Simulation summary

We ran r2SCAN on BaAl$_{2}$Si$_{2}$ (Cmcm) and found that its ρ$_{calc}$ is 3.43 g/cc, its decomposition energy (negative if stable) is 65 meV per atom, its cohesive energy (E$_{coh}$) is 4.02 eV per atom and its D(E$_{F}$) is 0.15 per eV per atom.

We ran r2SCAN on Cu$_{2}$CdSnTe$_{4}$ (I$\bar{4}$2m) and found that its volume is 30.2 Å³ per atom.

When L10 FeNi (P4/mmm) (transition: Curie) is calculated with PBE linear response, mean field, the T$_{C}$^MFA (linear response) is 1391 K.

When Na$_{2}$PdHg (F$\bar{4}$3m) is calculated with r2SCAN, the ρ$_{calc}$ is 7.34 g/cc, the decomposition energy (negative if stable) is 4 meV per atom, the cohesive energy (E$_{coh}$) is 1.88 eV per atom and the D(E$_{F}$) is 0.31 per eV per atom.

We ran r²SCAN+rVV10 on monoclinic RbSnVSe4 (No. 4) and found that its volume is 30.3 Å³ per atom.

When tetragonal RbLi2SbS4 (No. 121) is calculated with r2SCAN, the modulus of volume elasticity is 27 GPa, the elastic shear modulus is 14 GPa and the Young's modulus E is 36 GPa.

We ran r2SCAN on CoSn$_{2}$ (cobalt distannide) (I4/mcm) and found that its ρ$_{calc}$ is 9.11 g/cc and its D(E$_{F}$) is 0.47 per eV per atom.

We ran PBE on NpRh$_{2}$Si$_{2}$ (Fmmm) and found that its maximum on-site magnetic moment is 3.48 μ_B, its μ$_{0M}$ is 0.00 T, its spin polarization ratio at the Fermi energy (absolute value) is 0.0 % and its min(E$_{non}$-FM) − E$_{FM}$ is -94 meV per magnetic atom.